First-principles data

When monoclinic La₂AlCrS₆ (P2₁/c) is calculated with DFT (r2SCAN), the effective DOS Nv (T = 300 K) is 6.7e+19 per cm³, the spacing between the uppermost valence band and the next one of like spin is 0.00 eV and the energy distance to the opposite-spin VBM is 0.01 eV.
We ran DFT (r2SCAN) on orthorhombic TaIrZn₂ (Pmmn) and found that its interband ε2 averaged over 800–2500 nm is 22.
When orthorhombic TmYAg₂Te₄ (Cmm2) is calculated with r²SCAN+rVV10, the effective mass of electrons along the crystallographic c axis is 0.39 m_e, the b-axis electron effective mass is 0.58 m_e and the electron effective mass me* along the a direction is 1.8 m_e.
We ran r²SCAN+rVV10 on the 121Sb Mössbauer spectrum of CsLiAuSb (R3m) and found that its antimony isomer shift referenced to InSb is 1.24 mm/s, its signed quadrupole coupling constant (QCC) of Sb is 6.87 mm/s, its electric field gradient Vzz at Sb is -15.7 ×10²¹ V/m² and its η of the EFG at Sb is 0.00.